DFT results

formula; space group; case; theory; remark; result
pristine α-Al2O3(0001); -; O atom (bonded to Mo, and to Al of the surface) of intact adsorbed MoOCl4, coverage 0.73 per nm²; PBEsol ΔSCF on r²SCAN+rVV10 geometries; "not checked against measurements; partly dissociated, with a bond stretched by over 18%; a bond of the surface opens; less sure, as electrons probably drifted into a level that the hole pulls down"; core-level O 1s binding-energy shift (relative to O bonded to Mo in gaseous MoOCl4) -1.80 eV
4H-SiC; P63mc; interstitial W, 4H polytype, charge +3, spin 1/2, about Cs symmetry, nucleus: Si with 3 C at 1.75 to 1.91 Å and 1 W at 2.25 Å, 2.25 Å from the atom with the most spin; PBEsol on HSE06 geometries; -; net spin on the atom (in its Voronoi cell) -0.002 electrons